{"compound": "gas-phase dissociative electron attachment e⁻ + GaMe(nBu) → GaMe + nBu⁻", "method": "PBE0-D3(BJ)//ωB97X-D3(BJ)", "remark": "not checked against measurements", "thermochemical threshold energy at 0 K [eV]": 1.43}
{"compound": "the gas-phase dissociation GaH(OMe)⁺ → Ga(OMe)⁺ + H", "method": "ωB97M-V//ωB97X-D3(BJ)", "remark": "not checked against measurements", "dissociation energy at 0 K [eV]": 2.84}
{"compound": "gas-phase dissociative ionization e⁻ + Si(OH)3(OMe) → Si(OH)3⁺ + OCH3 + 2 e⁻", "method": "r²SCAN-D4//ωB97X-D3(BJ)", "remark": "not checked against measurements", "thermochemical threshold energy at 0 K [eV]": 11.79}
{"compound": "AlSb", "space_group": "F-43m", "system": "Zn on Al's site at the intrinsic stacking fault on (111), charge -1, relative to its site in the bulk on the polar fault's lower-energy side", "method": "HSE06 on r²SCAN geometries (VASP)", "remark": "not checked against measurements; uncertain by about 0.005 eV from the potential step across the fault", "site energy (0.5 Å from the fault's middle towards the cation face, in hexagonal stacking) [eV]": 0.010, "site energy (3.1 Å from the fault's middle towards the anion face, in hexagonal stacking) [eV]": 0.003}
{"compound": "amorphous gallium-zinc oxide (5:1 Ga:Zn)", "system": "O atom (bonded to 3 Ga at 1.82 to 1.94 Å), defect-free, quenched sample 2", "method": "HSE06 on r²SCAN geometries", "remark": "such values missed their lab check; a learned potential made the glass", "quadrupole coupling C_Q of ¹⁷O [MHz]": 4.87}
{"compound": "alpha-quartz SiO2", "space_group": "P3221", "system": "interstitial B, charge +1, C1 symmetry, local vibrational mode: the highest of 3", "method": "r2SCAN", "remark": "the structure may be metastable in r2SCAN", "share of the mode's kinetic energy (on the defect's B)": 0.64, "share of the mode's kinetic energy (on an O 1.30 Å from the defect's B)": 0.25, "share of the mode's kinetic energy (on an O 1.31 Å from the defect's B)": 0.09, "angle of the motion from the c axis (for the defect's B) [degrees]": 55}
{"compound": "CsCl-type RuAl(110) / one sheet of h-BN / CsCl-type RuAl(110) junction", "system": "listed from the bottom up, matched at 5:12:5 surface cells, strained by up to 1.4%, each crystal's close-packed rows turned from the last one's by 5° then 5°, taking the sheet's zigzag rows", "method": "r²SCAN+rVV10", "remark": "an idealized interface; a layer is distorted or partly rebuilt", "interlayer spacing (between the lower RuAl and the h-BN) [Å]": 2.72, "shortest Al-B distance (between the lower RuAl and the h-BN) [Å]": 2.60, "shortest Al-N distance (between the lower RuAl and the h-BN) [Å]": 2.32, "shortest Ru-B distance (between the lower RuAl and the h-BN) [Å]": 2.54, "shortest Ru-N distance (between the lower RuAl and the h-BN) [Å]": 2.21}
{"compound": "polar dissociation of an isolated WO(NH2)2 molecule to W(NH2)2⁺ and O⁻ by electron impact", "method": "ωB97M-V//ωB97X-D3(BJ)", "remark": "not checked against measurements", "thermochemical threshold energy at 0 K [eV]": 13.00}
{"compound": "loss of I⁻ from CClBrI on gas-phase electron attachment to leave neutral CClBr", "method": "PBE0-D3(BJ)//ωB97X-D3(BJ)", "remark": "not checked against measurements", "thermochemical threshold energy at 0 K [eV]": -1.06}
{"compound": "Mg-doped wurtzite AlN with 6.25% cation substitution and compensating N vacancies on 2.08% of N sites", "system": "stress-free, one quasi-random Al45Mg3N47 cell", "method": "r2SCAN", "remark": "not checked against measurements", "lattice constant a [Å]": 3.132, "lattice constant c [Å]": 4.996}
{"compound": "In-Ga-Zn oxide (amorphous, 1:3:2 metal atomic ratio)", "system": "O atom (bonded to 2 In and 2 Ga; 3.91 Å from the defect) at an O vacancy holding one H (charge -1; as H on metal; the missing O was bonded to 1 In, 1 Ga and 1 Zn; nearest metals Zn at 1.5 Å, Ga at 1.6 Å, In at 2.4 Å, Ga at 3.1 Å and Zn at 3.3 Å)", "method": "LAK on r²SCAN geometries", "remark": "such values missed their lab check; a learned potential made the glass; the structure isn't a minimum in HSE06; metals trap two of the electrons, and in HSE06 such forms are almost never as stable as charge +1", "quadrupole coupling C_Q of ¹⁷O [MHz]": 3.50}
{"compound": "amorphous HfO2 with 6.7 OH per nm²", "system": "reaction O-H* + MoCl5 → O-MoCl4* + HCl, 1.19 nm² cell, gas at 10 Pa", "method": "transition-state theory on r²SCAN+rVV10", "remark": "this method missed its lab check on sticking probabilities; includes a rearrangement of the surface; one patch of a glass that a learned potential made; the saddle may be that of another motion; with estimated vibrations", "Arrhenius activation energy of the reaction from the adsorbed state (250 °C) [eV]": 0.93, "log10 of the prefactor of the reaction from the adsorbed state in s⁻¹ (250 °C)": 12.0, "log10 of the rate constant of the reaction from the adsorbed state in s⁻¹ (250 °C)": 3.0}
{"compound": "B-doped silica glass with B/Si = 4/15 (simulated as Si30B8O72)", "system": "reaction B-O + H2O → B-OH + H-O of one molecule with one B-O bond, at one 1.36 Å bond picked as typical, with the attacked B bonded to 3 O, and the leaving O to 1 B and 1 Si at an angle of 125° to the bond", "method": "r²SCAN on r²SCAN+rVV10 geometries", "remark": "barely checked against measurements; the glass is a bond-switching model; probably about 0.2 eV too low, to judge by coupled cluster on molecules", "transition-state energy (relative to the free gas and the empty glass) [eV]": 0.84, "activation barrier (from the molecule's lowest state beside the bond) [eV]": 1.11}
{"compound": "cubic scandium trialuminide (Al3Sc)", "space_group": "No. 221", "system": "V_Sc–O complex", "method": "r²SCAN+rVV10 on rescaled r²SCAN geometries", "remark": "not checked against measurements", "log10 of the vacancies per host atom needed to trap half of the O (100 °C)": -4.0, "log10 of the vacancies per host atom needed to trap half of the O (400 °C)": -2.5, "log10 of the vacancies per host atom needed to trap half of the O (800 °C)": -1.8}
{"compound": "bare Ir(111) slab", "system": "N atom (bonded to 2 C and Si, and to Ir of the surface) of intact adsorbed SiMe3(NMe2), coverage 0.98 per nm²", "method": "RPBE ΔSCF on r²SCAN+rVV10 geometries", "remark": "not checked against measurements", "core-level N 1s binding-energy shift (relative to N bonded to 2 C and Si in gaseous SiMe3(NMe2), after adding the adsorbate-free surface's work function) [eV]": 0.78}
{"compound": "the reaction OH* → H* + O* on Si-terminated Mo3Si(110)", "method": "harmonic transition-state theory on rev-vdW-DF2", "remark": "this method missed its lab check on barriers", "log10 of the forward rate constant in s⁻¹ (200 °C)": 3.3, "log10 of the forward rate constant in s⁻¹ (300 °C)": 4.9, "log10 of the forward rate constant in s⁻¹ (400 °C)": 6.0, "log10 of the backward rate constant in s⁻¹ (300 °C, per site at unit coverages)": 5.6}